crystal; case; theory; remark; result
rutile TiO2 codoped with 1 Nd_Ti and 1 Ta_Ti per 8 f.u.; minimum-energy configuration among those examined, no residual stress, sp. gr. P1, rutile parent-cell axes (a ≤ b); r2SCAN+rVV10; "this method missed its lab check; functionals give different forms of the rutile cell; the cell is polar, so this may be a frozen ferroelectric's response; undoped rutile TiO2 comes out much too soft"; "polar soft-mode frequency ωSM along a 167 cm⁻¹; frequency of the soft mode polarized along b 38 cm⁻¹; soft-mode frequency along the c axis 74 cm⁻¹; fraction of the a-axis ionic permittivity due to the soft mode 0.11; fractional soft-mode contribution to ε_ion along b 0.13; soft-mode fraction of the ionic dielectric constant along c 0.19"
regular O atom (as a self-trapping site) near the interface of amorphous HfO2 on amorphous In3GaZn2O8; 6.2 Å from interface 2 in a-HfO2, coordinated by 2 Hf; HSE; "one site in one model; a metastable level; this method missed its lab check; includes rebonding"; ΔQ (+2/+1) 5.0 amu^½ Å